According to LAK + Boltzmann transport with a constant mean free path, LiCu2Ge in Fm-3m (r2SCAN structure) (remark: the same calculation in r2SCAN missed its lab check) has a low-field Hall coefficient R_0 at T = 295 K of 1.64 ×10⁻¹⁰ m³/C.

According to B3LYP-D4/C-PCM with no outer waters, [Co(C2H8N2)2(H2O)2]2+ in water (octahedral, quartet, ligand bound by 4 amine N; ligand, in any protonation state: ethylenediamine) has a shortest bond length from Co to the ligand's amine N of 2.157 Å, a longest bond length from Co to the ligand's amine N of 2.168 Å and a r(Co–O_water) of 2.201 angstrom.

At the scalar-relativistic LDA level, a pair of neutral Na and K atoms in vacuum (lowest-energy electronic solution found, vs. two non-interacting atoms) (remark: not checked against measurements) shows an E_int at R = 2.6 Å of -0.337 eV and an E_int at R = 2.8 Å of -0.558 eV.

At the ωB97M-V//ωB97X-D3(BJ) level, the loss of Br⁻ from AsOBr2 on gas-phase electron attachment to leave neutral AsOBr (remark: not checked against measurements) shows a thermochemical threshold E_th(0 K) of -2.50 eV.